Formula, Symmetry, Case, Functional, Remark, Result
LaAuBi2, P4/nmm, r2SCAN-relaxed structure, r2SCAN + Boltzmann transport with a constant mean free path, "this method missed its lab check; without dispersion, so weakly bound layers or chains may lie too far apart; may not be converged; the bands' parts of the mean Hall coefficient nearly cancel, so unequal scattering could change even its sign; so anisotropic that a polycrystal's value can lie far from the mean", "initial slope dρ_H/dB of the ordinary Hall resistivity for B ∥ a at 295 K (negative if electron-like) -1.23 ×10⁻¹⁰ m³/C; RH (ordinary, B → 0, B ∥ c, T = 295 K, negative if electron-like) -0.664 ×10⁻¹⁰ m³/C; 295 K ordinary Hall coeff. (low field, avg. over directions, − for electrons, + for holes) -1.04 ×10⁻¹⁰ m³/C"
Hf2Si, I4/mcm, r2SCAN structure, r2SCAN + Boltzmann transport with a constant relaxation time, this method missed its lab check on Hall coefficients for a constant mean free path; a component's sign depends on the scattering that is assumed; so anisotropic that a polycrystal's value can lie far from the mean, "initial slope dρ_H/dB of the ordinary Hall resistivity for B ∥ a at 295 K (negative if electron-like) 1.92 ×10⁻¹⁰ m³/C; RH (ordinary, B → 0, B ∥ c, T = 295 K, negative if electron-like) 23.8 ×10⁻¹⁰ m³/C; 295 K ordinary Hall coeff. (low field, avg. over directions, − for electrons, + for holes) 9.21 ×10⁻¹⁰ m³/C"
Na2CdPb, F-43m, r2SCAN-relaxed structure, LAK + Boltzmann transport with a constant relaxation time, the same calculation in r2SCAN missed its lab check on Hall coefficients for a constant mean free path, ordinary low-field Hall coefficient RH at 295 K (negative for electrons) -60.3 ×10⁻¹⁰ m³/C
PbNb3S6, P63/mcm, r2SCAN-relaxed structure, LAK + Boltzmann transport with a constant mean free path, "the same calculation in r2SCAN missed its lab check; so anisotropic that a polycrystal's value can lie far from the mean; numerically unsure, as it hardly conducts in one direction", "initial slope dρ_H/dB of the ordinary Hall resistivity for B ∥ a at 295 K (negative if electron-like) 8.35 ×10⁻¹⁰ m³/C; RH (ordinary, B → 0, B ∥ c, T = 295 K, negative if electron-like) 16.5 ×10⁻¹⁰ m³/C; 295 K ordinary Hall coeff. (low field, avg. over directions, − for electrons, + for holes) 11.1 ×10⁻¹⁰ m³/C"
AuSn2, Pbca, "r2SCAN structure, axes a < b < c", HSE06 + Boltzmann transport with a constant mean free path, the same calculation in r2SCAN missed its lab check; the mean Hall coefficient's sign depends on the scattering that is assumed, "initial slope dρ_H/dB of the ordinary Hall resistivity for B ∥ a at 295 K (negative if electron-like) 8.00 ×10⁻¹⁰ m³/C; initial slope dρ_H/dB of the ordinary Hall resistivity for B ∥ b at 295 K (negative if electron-like) 4.21 ×10⁻¹⁰ m³/C; RH (ordinary, B → 0, B ∥ c, T = 295 K, negative if electron-like) -7.28 ×10⁻¹⁰ m³/C; 295 K ordinary Hall coeff. (low field, avg. over directions, − for electrons, + for holes) 1.64 ×10⁻¹⁰ m³/C"
Li2RhIn, F-43m, r2SCAN-relaxed structure, PBEsol + Boltzmann transport with a constant mean free path, the same calculation in r2SCAN missed its lab check; the mean Hall coefficient's sign depends on the scattering that is assumed, ordinary low-field Hall coefficient RH at 295 K (negative for electrons) -0.377 ×10⁻¹⁰ m³/C
Sc3SnB, Pm-3m, r2SCAN-relaxed structure, r2SCAN+SOC + Boltzmann transport with a constant mean free path, the same calculation in r2SCAN missed its lab check; the mean Hall coefficient's sign depends on the scattering that is assumed, ordinary low-field Hall coefficient RH at 295 K (negative for electrons) 4.10 ×10⁻¹⁰ m³/C
Lu2Ni12As7, P-6, r2SCAN-relaxed structure, PBEsol + Boltzmann transport with a constant mean free path, the same calculation in r2SCAN missed its lab check; so anisotropic that a polycrystal's value can lie far from the mean, "initial slope dρ_H/dB of the ordinary Hall resistivity for B ∥ a at 295 K (negative if electron-like) 4.73 ×10⁻¹⁰ m³/C; RH (ordinary, B → 0, B ∥ c, T = 295 K, negative if electron-like) 16.3 ×10⁻¹⁰ m³/C; 295 K ordinary Hall coeff. (low field, avg. over directions, − for electrons, + for holes) 8.60 ×10⁻¹⁰ m³/C"
Ta3Be2, P4/mbm, r2SCAN structure, PBEsol + Boltzmann transport with a constant mean free path, the same calculation in r2SCAN missed its lab check, "initial slope dρ_H/dB of the ordinary Hall resistivity for B ∥ a at 295 K (negative if electron-like) 1.06 ×10⁻¹⁰ m³/C; RH (ordinary, B → 0, B ∥ c, T = 295 K, negative if electron-like) 2.94 ×10⁻¹⁰ m³/C; 295 K ordinary Hall coeff. (low field, avg. over directions, − for electrons, + for holes) 1.69 ×10⁻¹⁰ m³/C"
ScPdGe, P-62m, r2SCAN structure, HSE06 + Boltzmann transport with a constant relaxation time, the same calculation in r2SCAN missed its lab check on Hall coefficients for a constant mean free path, "initial slope dρ_H/dB of the ordinary Hall resistivity for B ∥ a at 295 K (negative if electron-like) 1.20 ×10⁻¹⁰ m³/C; RH (ordinary, B → 0, B ∥ c, T = 295 K, negative if electron-like) 1.72 ×10⁻¹⁰ m³/C; 295 K ordinary Hall coeff. (low field, avg. over directions, − for electrons, + for holes) 1.37 ×10⁻¹⁰ m³/C"
BaCu4As2, R-3m, r2SCAN-relaxed structure, PBEsol + Boltzmann transport with a constant relaxation time, the same calculation in r2SCAN missed its lab check on Hall coefficients for a constant mean free path, "initial slope dρ_H/dB of the ordinary Hall resistivity for B ∥ a at 295 K (negative if electron-like) -7.89 ×10⁻¹⁰ m³/C; RH (ordinary, B → 0, B ∥ c, T = 295 K, negative if electron-like) 1.16 ×10⁻¹⁰ m³/C; 295 K ordinary Hall coeff. (low field, avg. over directions, − for electrons, + for holes) -4.87 ×10⁻¹⁰ m³/C"
orthorhombic palladium monogermanide, -, "relaxed using the r2SCAN functional, b the shortest axis and c the longest", LAK + Boltzmann transport with a constant relaxation time, the same calculation in r2SCAN missed its lab check on Hall coefficients for a constant mean free path; a component's sign depends on the scattering that is assumed, "initial slope dρ_H/dB of the ordinary Hall resistivity for B ∥ a at 295 K (negative if electron-like) -0.123 ×10⁻¹⁰ m³/C; initial slope dρ_H/dB of the ordinary Hall resistivity for B ∥ b at 295 K (negative if electron-like) -2.86 ×10⁻¹⁰ m³/C; RH (ordinary, B → 0, B ∥ c, T = 295 K, negative if electron-like) 0.489 ×10⁻¹⁰ m³/C; 295 K ordinary Hall coeff. (low field, avg. over directions, − for electrons, + for holes) -0.831 ×10⁻¹⁰ m³/C"
Nb5Ga3, I4/mcm, r2SCAN-relaxed structure, r2SCAN+SOC + Boltzmann transport with a constant mean free path, the same calculation in r2SCAN missed its lab check; a component's sign depends on the scattering that is assumed; may not be converged; so anisotropic that a polycrystal's value can lie far from the mean, "initial slope dρ_H/dB of the ordinary Hall resistivity for B ∥ a at 295 K (negative if electron-like) 1.52 ×10⁻¹⁰ m³/C; RH (ordinary, B → 0, B ∥ c, T = 295 K, negative if electron-like) -0.650 ×10⁻¹⁰ m³/C; 295 K ordinary Hall coeff. (low field, avg. over directions, − for electrons, + for holes) 0.796 ×10⁻¹⁰ m³/C"
In5Bi3, I4/mcm, r2SCAN-relaxed structure, r2SCAN + Boltzmann transport with a constant relaxation time, "this method missed its lab check on Hall coefficients for a constant mean free path; without dispersion, so weakly bound layers or chains may lie too far apart; a component's sign depends on the scattering that is assumed; may not be converged", "initial slope dρ_H/dB of the ordinary Hall resistivity for B ∥ a at 295 K (negative if electron-like) -4.31 ×10⁻¹⁰ m³/C; RH (ordinary, B → 0, B ∥ c, T = 295 K, negative if electron-like) 0.542 ×10⁻¹⁰ m³/C; 295 K ordinary Hall coeff. (low field, avg. over directions, − for electrons, + for holes) -2.69 ×10⁻¹⁰ m³/C"
AuGa, Pnma, "relaxed using the r2SCAN functional, b the shortest axis and c the longest", HSE06 + Boltzmann transport with a constant relaxation time, the same calculation in r2SCAN missed its lab check on Hall coefficients for a constant mean free path; so anisotropic that a polycrystal's value can lie far from the mean, "initial slope dρ_H/dB of the ordinary Hall resistivity for B ∥ a at 295 K (negative if electron-like) -0.032 ×10⁻¹⁰ m³/C; initial slope dρ_H/dB of the ordinary Hall resistivity for B ∥ b at 295 K (negative if electron-like) -1.11 ×10⁻¹⁰ m³/C; RH (ordinary, B → 0, B ∥ c, T = 295 K, negative if electron-like) -0.258 ×10⁻¹⁰ m³/C; 295 K ordinary Hall coeff. (low field, avg. over directions, − for electrons, + for holes) -0.466 ×10⁻¹⁰ m³/C"
Co2Al9, P21/c, "relaxed using the r2SCAN functional, a the shortest axis and c the longest", r2SCAN + Boltzmann transport with a constant relaxation time, this method missed its lab check on Hall coefficients for a constant mean free path; so anisotropic that a polycrystal's value can lie far from the mean, "295 K ordinary Hall coeff. (low field, avg. over directions, − for electrons, + for holes) 1.70 ×10⁻¹⁰ m³/C"